methylated amorphous SiO2 (a model of SiOCH), with 2.8 Si-CH3 and 1.4 OH per nm², reaction O-H* + Ru(acac)2(CO)2 → O-Ru(acac)(CO)2* + Hacac (Ru(acac)2(CO)2 = bis(acetylacetonato)dicarbonylruthenium) at a full inhibitor layer of bis(dimethylamino)dimethylsilane (bound by SiMe2(NMe2)2 + H* → SiC4H12N* + C2H7N; 0.7 per nm²), 1.45 nm² cell, gas at 10 Pa by transition-state theory on HSE06-D3(BJ)//r²SCAN+rVV10 (remark: not checked against measurements; one patch of a glass that a learned potential made; the slab may have a lower form; with estimated vibrations) → k<sub>B</sub> T² d ln k<sub>des</sub>/dT for the gaseous product at 250 °C 1.03 eV, log10 k in s⁻¹ for the product desorption step at 250 °C 8.9